Au2Sc2Y in P4/mbm, no. 127; DFT-r2SCAN; average net Bader charge per Y atom 1.13 e; average net Bader charge per Sc atom 1.53 e; average net Bader charge per Au atom -2.10 e
TlScCr2O8 in P-3m1; DFT-HSE06; calculated Eg (direct) 3.73 eV; calculated electronic band gap Eg with SOC included 3.68 eV; calculated direct band gap with SOC 3.71 eV